Eu3BiHf4O14 [R-3m] was studied in r²SCAN, where its sizes of spin moments (with spin-orbit coupling, Eu) equals 5.96 μB and its net spin moment (with spin-orbit coupling) equals 17.93 μB per formula unit. PuEuN2 [R-3m] was studied in r²SCAN, where its sizes of spin moments (with spin-orbit coupling, Eu) equals 6.50 μB, its sizes of spin moments (with spin-orbit coupling, Pu) equals 3.70 μB, its sizes of spin moments (with spin-orbit coupling, N) equals 0.23 μB and its net spin moment (with spin-orbit coupling) equals 10.82 μB per formula unit.